Simulation summary

SevenNet-0 (machine-learned potential) gives the (100) surface of UBiTe in P4/nmm (4.3 Å film) a surface energy of 0.25 J/m².